DFT results

Calculations on Y2NiIrAl4 (space group Amm2, orthorhombic) with DFT (r2SCAN) (remark: metallic, and in good metals electrons carry most of the heat) yield a bulk over shear modulus of 1.78, a longitudinal sound speed of 5.40 km/s, a transverse sound speed of 3.06 km/s, a mean sound speed of 3.41 km/s, a Debye temperature of 384 K and a minimum lattice thermal conductivity of 0.92 W/(m K). With r2SCAN+rVV10, we obtain for Rb2NpCl2F4 (space group C2/m, monoclinic) a site moments (Np) of 2.54 μB. With DFT (r2SCAN), we obtain for Zr3Tc2Cu (space group P4/mmm, tetragonal) a colour CIELAB (L*) of 77, a colour CIELAB (a*) of -1, a colour CIELAB (b*) of -4 and a colour CIELAB (C*) of 4. With r2SCAN+rVV10, we obtain for Fr4KP4 (space group Cm, monoclinic) a volume of 36.7 Å³ per atom. With DFT (r2SCAN), we obtain for MgPtCuZn (space group F-43m, cubic) a formation energy of -0.46 eV per atom. With DFT (r2SCAN), we obtain for YAg2 (space group Imma) a reflectance (450 nm) of 51 %, a reflectance (550 nm) of 63 %, a reflectance (633 nm) of 73 % and a reflectance (650 nm) of 74 %. With DFT (r2SCAN), we obtain for Ti2PtN (space group Cmcm, orthorhombic) a states at the Fermi level of 0.46 per eV per atom. Calculations on DyCo3B2 (space group P6/mmm, hexagonal) with DFT (r2SCAN) yield a quadrupole coupling size (B) of 0.216 MHz and a highest NQR line (B) of 0.108 MHz. Calculations on ordered Ga0.5Al0.5N (space group I-42d, tetragonal) with DFT (r2SCAN) yield a bulk modulus of 203 GPa. Calculations on CdSnGe2Cl8 (space group P-1) with r2SCAN+rVV10 yield a distance to the next valence band of 0.63 eV. Calculations on Ca3UZr2N6 (space group C2/m, monoclinic) with DFT (r2SCAN) yield a magnetisation of 0.071 T and a spin polarisation at Fermi level of -1 %. With r2SCAN shifted to the HSE06 gap, we obtain for Li2AgZnF6 (space group P1, triclinic) a refractive index at 589 nm (at 58° from b) of 1.51, a refractive index at 589 nm (at 25° from a) of 1.73 and a refractive index at 589 nm (at 14° from c) of 1.74. With r2SCAN+rVV10, we obtain for Ta2MoTe6 (space group C2/m, monoclinic) (remark: metallic, and in good metals electrons carry most of the heat) a bulk over shear modulus of 1.67, a longitudinal sound speed of 2.83 km/s, a transverse sound speed of 1.63 km/s, a mean sound speed of 1.81 km/s, a Debye temperature of 180 K and a minimum lattice thermal conductivity of 0.38 W/(m K). With DFT (r2SCAN), we obtain for MgRuPtSn (space group Pmmm, orthorhombic) a plasma frequency of 4.14 eV, a rms Fermi velocity of 5.80 ×10⁵ m/s, a resistivity times mean free path of 18.6 ×10⁻¹⁶ Ω m², a lowest plasma frequency of 3.77 eV, a highest plasma frequency of 4.69 eV and a resistivity times mean free path along best axis of 15.2 ×10⁻¹⁶ Ω m². Calculations on C6H7N3OS (space group P-1, triclinic) with r2SCAN+rVV10 yield a shear modulus of 8.8 GPa, a Young's modulus of 23.0 GPa, a Poisson ratio of 0.30, a density of 1.68 g/cm³, a hydrostatic bulk modulus of 13.9 GPa and a universal anisotropy index of 12. Calculations on WIrB4 (space group P-6m2) with DFT (r2SCAN) yield a unscreened plasma energy of free electrons of 4.82 eV, a least unscreened plasma energy over polarisations of 3.61 eV, a sunlight absorbed by an opaque piece of 52 %, a daylight through a 10 nm film of 30 %, a width of hyperbolic range of 0.00 eV and a mean interband ε2 from 800 to 2500 nm of 25.